When MgPb2SnS4 in P2/m is calculated with r²SCAN, the formation energy per atom is -0.81 eV/atom.

We ran r²SCAN+SOC on CuAuSn in R-3m and found that its formation energy per atom is 0.01 eV/atom.

When MnNi2O6 in P-31m is calculated with rVV10, the formation energy per atom is -1.17 eV/atom.

We ran MACE-MPA-0 (machine-learned potential) on Sc3TiCu4 in P4/mmm and found that its formation energy per atom is -0.21 eV/atom.

When Zr3Ti6C2N in C2/m is calculated with GGA-PBEsol, the formation energy per atom is -0.68 eV/atom.

We ran DFT-LDA on Ag2Al2Se3S in C2 and found that its formation energy per atom is -0.64 eV/atom.

We ran HSE on In3Al2P3Sb2 in Imm2 and found that its formation energy per atom is -0.35 eV/atom.

When Ga3AlP2Sb2 in P3m1 is calculated with rVV10 (remark: doubtful: it includes the strain energy of another functional's geometry), the formation energy per atom is -0.23 eV/atom.

When InB3PSb3 in Pmm2 is calculated with r²SCAN, the formation energy per atom is 0.23 eV/atom.

When Hf3Ru2Ni in P4/mmm is calculated with r²SCAN+rVV10 (remark: doubtful: it includes the strain energy of another functional's geometry), the formation energy per atom is -0.70 eV/atom.

When VTi2SiC4 in P3m1 is calculated with RPA@r²SCAN, the formation energy per atom is -0.04 eV/atom.

When AuAg in R-3m is calculated with GGA-PBEsol, the formation energy per atom is -0.05 eV/atom. In experiments on Ag0.5Au0.5 (alloy, Fm-3m), the formation enthalpy is -0.95 kcal/mol, or -0.0412 eV/atom (solid solution).

When Hf2Nb2CN2 in Imm2 is calculated with MACE-MPA-0 (machine-learned potential), the formation energy per atom is -1.09 eV/atom.

When ScRhCu2 in P4/mmm is calculated with GGA-PBEsol, the formation energy per atom is -0.46 eV/atom.

We ran r²SCAN on MgHgSi2P4 in I-4 and found that its formation energy per atom is -0.33 eV/atom.

We ran GGA-PBEsol on MnFe2Co3 in P2/m and found that its formation energy per atom is 0.04 eV/atom.